Calculated properties

Q: What does r²SCAN give for Co5V in Cmmm, no. 65 (remark: doubtful)?
A: The lowest optical-branch frequency at the BZ center (negative for an imaginary mode) is 175.4 1/cm.

Task: estimate the PBEsol result for A15 Mo3Al in Pm-3n.
Answer: compression modulus 240 GPa

Q: What does HSE06 give for TiAg2 in I4/mmm?
A: The net spin moment is 0.27 μB per atom.

Q: What does PBEsol give for In2HgMgF10 in P-1, no. 2?
A: The average volume per atom is 14.5 Å³ per atom.

Task: estimate the PBEsol result for Y10PN in P2/m, no. 10 (+1% equibiaxial strain in (001)) (remark: without LO-TO splitting).
Answer: ω_max(Γ) 388 1/cm

Q: What does rVV10 give for Ga2Br4ICl in Cm?
A: The lowest optical-branch frequency at the BZ center (negative for an imaginary mode) is 56.09 1/cm.

Task: estimate the r²SCAN result for LiCa2AgBr6 in R3 (on the lattice of LiCa2AgCl6).
Answer: low-frequency dielectric constant 6.7

Task: estimate the PBEsol result for YBaB2O6 in R-3, no. 148 (remark: doubtful: the average over energy may be far from the value at the Fermi level itself, and can even change the other way).
Answer: electronic DOS in a window of about ±0.2 eV centered on the Fermi energy 0.851 states/eV per atom

Task: estimate the AFQMC result for AlIn2P2As in Cm, no. 8.
Answer: cohesive energy 3.600 eV per atom

Q: What does PBEsol give for SnCdAg2STe3 in Cm, no. 8?
A: The average volume per atom is 30.2 Å³ per atom.

Task: estimate the HSE06 result for Ni3CoZr8 in P422, no. 89.
Answer: average volume per atom 18.2 Å³ per atom

Task: estimate the PBEsol result for Ti6GaSn2 in P-62m.
Answer: lowest optical-branch frequency at the BZ center (negative for an imaginary mode) 106.0 1/cm, basal-plane resistivity due to electron-phonon scattering at 300 K 135.7 μΩ-cm, phonon-limited electrical resistivity ρc at 300 K 26.42 μΩ-cm, electron-phonon coupling constant λ 0.357 and mean free path le of conduction electrons at 300 K 3.764 nm

Q: What does r²SCAN give for CaBaC4N4S4 in C2, no. 5 (remark: without LO-TO splitting)?
A: The ω_max(Γ) is 2101 1/cm.

Q: What does MS0 give for CuRh3 in P4/mmm, no. 123 (at the lattice parameters of Ag3Cu)?
A: The electronic DOS in a window of about ±0.2 eV centered on the Fermi energy is 1.095 states/eV per atom.

Q: What does r²SCAN give for Cu2BeBr4 in I-42m, no. 121?
A: The theoretical electronic band gap is 2.32 eV.

Task: estimate the PBEsol result for Sr2ZnGe3 in Cm (remark: doubtful).
Answer: electron-phonon coupling constant λ 0.291 and mean free path le of conduction electrons at 300 K 7.268 nm